DFT results

Within GGA-PBEsol, HfTi3Si2C6 (P3m1) is found to have an energy of formation of -0.10 eV/atom.
the Ta-Mo-Ru-Pt compound TaMoRuPt (Pmmm, orthorhombic) was studied in GGA-PBEsol (remark: without LO-TO splitting), where its top optical phonon equals 225 cm-1.
La2Ru2SiGe (Imma) was studied in r²SCAN, where its energy of formation equals -0.80 eV/atom.
rubidium hexachlorozirconate (Rb$_{2}$ZrCl$_{6}$) (R$\bar{3}$, rhombohedral) was studied in GGA-PBEsol, where its static permittivity equals 9.0.